(111) surface of TiN with a full oxygen overlayer where the next nitrogen layer would lie and hydrogen on every third oxygen atom, Ru atom (bonded to 4 O) of intact adsorbed RuO4, adsorbed at a surface density of 1.08 × 10¹⁴ per cm² by r²SCAN+rVV10 (remark: an idealized termination; partly dissociated, with a bond stretched by over 18%; a bond of the surface opens) -> shortest bond length Ru-O 1.64 Å, longest bond length Ru-O 2.01 Å, height above the adsorbate-free surface's top heavy atom 3.4 Å
am-Al₂O₃ with a surface OH concentration of 7.2 per nm², Ru atom (in a molecule with no bond to the surface; bonded to 4 O) of intact adsorbed RuO4, adsorbed at a surface density of 0.90 × 10¹⁴ per cm² by r²SCAN+rVV10 (remark: one small patch, and a learned potential made the glass; the surface is metastable, as it has a lower form) -> shortest bond length Ru-O 1.68 Å, longest bond length Ru-O 1.70 Å, height above the adsorbate-free surface's top heavy atom 0.2 Å
Mo(110), with half a layer of O in threefold hollows (2×1), Ru atom (bonded to 4 O) of intact adsorbed RuO4, coverage 0.89 per nm² by r²SCAN+rVV10 (remark: partly dissociated, with a bond stretched by over 18%; at best metastable, as a reacted form is lower; a bond of the surface opens) -> shortest bond length Ru-O 1.62 Å, longest bond length Ru-O 2.07 Å, height above the adsorbate-free surface's top heavy atom 1.5 Å
Si(100)-(2×1) with two Cl atoms per dimer, one at each end, Ru atom (in O4Ru; bonded to 4 O, and to Si of the surface) of reacted RuO4 (split into Ru (on Si) and 4 × O (on Si)), adsorbed at a surface density of 0.85 × 10¹⁴ per cm² by r²SCAN+rVV10 (remark: other products may be lower) -> shortest bond length Ru-O 2.17 Å, longest bond length Ru-O 2.26 Å, bond length Ru-Si (to the surface) 2.42 Å, height above the adsorbate-free surface's top heavy atom -2.1 Å
(2×2)-O_hcp/Ru(0001) at θ_O = 0.25, Ru atom (bonded to 4 O) of intact adsorbed RuO4, adsorbed at a surface density of 0.99 × 10¹⁴ per cm² by r²SCAN+rVV10 (remark: partly dissociated, with a bond stretched by over 18%; at best metastable, as a reacted form is lower) -> shortest bond length Ru-O 1.65 Å, longest bond length Ru-O 1.99 Å, height above the adsorbate-free surface's top heavy atom 1.5 Å